{"formula": "a-InGaZnO₄ (cooling rate 270 K/ps)", "case": "O atom (bonded to 1 In, 1 Ga and 2 Zn; 2.86 Å from the defect) at interstitial H (charge -1; as a hydroxyl; nearest metals In at 2.6 Å, In at 2.7 Å, Ga at 2.8 Å, In at 2.8 Å and In at 3.0 Å)", "xc": "LAK on r2SCAN geometries", "remark": "such values missed their lab check; a learned potential made the glass; metals trap two of the electrons, and in HSE06 such forms are almost never as stable as charge +1; includes a lasting rearrangement of the glass", "quadrupole coupling C_Q of ¹⁷O [MHz]": -3.04}